vdW-DF3-opt2 gives KNa2VO4 (I-42m) (at 7.5 GPa) a computed bandgap of 3.83 eV. SCAN gives VW3CN3 (P-6m2) a computed bandgap of 0.00 eV. DFT-HSE06 gives NbV2Zn3 (C2/m) (on the lattice of NbV2Al3) a computed bandgap of 0.00 eV. HSE12s+SOC gives NbW4Mo (Amm2) a computed bandgap of 0.00 eV. B3LYP gives Cu2Ga2SeS3 (C2) a computed bandgap of 2.22 eV. In the lab, CuGaS1.5Se0.5 (alloy, I-42d) shows an optical gap of 2.14 eV (temperature not clearly stated, probably 77 K, absorption). DFT-HSE06 predicts that Ag2Ga2SSe3 (C2) (+0.8% biaxial strain in the (001) plane) has a computed bandgap of 1.56 eV. DFT-HSE06 gives TaTiMo2Si4 (Pm) a computed bandgap of 0.00 eV. DFT (LDA) predicts that LaTiN2 (P4/mmm) has a computed bandgap of 0.00 eV. r²SCAN+rVV10 predicts that Hf3V2In (Cmmm) has a computed bandgap of 0.00 eV. HISS gives La2Fe2AlSiC (Cm) a computed bandgap of 0.00 eV. DFT-HSE06 gives CaHgI2 (R-3m) (+3% biaxial strain in the (11-20) plane) a computed bandgap of 4.13 eV. DFT-PBEsol predicts that CdAlBiTe (R3m) has a computed bandgap of 0.00 eV. DD-RSH-CAM gives GaAl5N6 (P3m1) ([0001] axis strained by -3%, remaining dimensions unchanged) a computed bandgap of 5.06 eV. PBEsol0 predicts that RbSrCaO6I (R3) (at 10 GPa) has a computed bandgap of 6.22 eV. DFT-PBEsol gives Cu2ZnO4 (I4_1/amd) a computed bandgap of 0.33 eV. DFT (LDA) predicts that InGaPSb (P3m1) (+2.25% [0001]/[1-100] shear strain) has a computed bandgap of 0.00 eV. HSE12s gives CdHg4SeTe4 (R3m) a computed bandgap of 0.00 eV. DFT-HSE06 gives RuCuGaAl (F-43m) a computed bandgap of 0.00 eV. DFT-r2SCAN gives YPtAu2 (I4/mmm) a computed bandgap of 0.00 eV. WC predicts that Mg3CdGe8 (R-3m) has a computed bandgap of 0.00 eV. DFT-HSE06 gives Y2AlGaW2O12 (P-3) a computed bandgap of 4.79 eV. DFT-r2SCAN gives Hg2Zn3SSe4 (R3m) (+2.4% biaxial strain in the (11-20) plane) (remark: doubtful: the gap is so narrow that the bands may be crossed or inverted) a computed bandgap of 0.12 eV. r²SCAN+SOC gives Zr2NbVW2 (C2/m) a computed bandgap of 0.00 eV. DFT-PBEsol predicts that Cs2CaMgAs2 (P-4m2) has a computed bandgap of 1.27 eV. DFT (LDA) predicts that Ti6PdPt (Pm-3) has a computed bandgap of 0.00 eV. M11 gives Cs2Au2Se3S (Amm2) a computed bandgap of 5.81 eV. DFT-HSE06 predicts that In5PAs2Sb2 (C2/m) (+6.75% [001]/[010] shear strain) has a computed bandgap of 0.00 eV. DFT (LDA) gives LaScIn2O6 (R-3) (+1.6% uniaxial strain along [11-20]) a computed bandgap of 2.65 eV. HISS predicts that TaWN2 (P31m) has a computed bandgap of 0.00 eV. TASK gives PdPtSn2S8 (P-1) (+1.2% biaxial strain parallel to (100)) a computed bandgap of 0.77 eV. r²SCAN+D3(BJ) gives La4Se3SCl4 (Pm) (-1.2% biaxial strain parallel to (001)) a computed bandgap of 1.79 eV. DFT-HSE06 predicts that Ga3PSb2 (Imm2) (in the unit cell of In3PSb2) has a computed bandgap of 0.00 eV.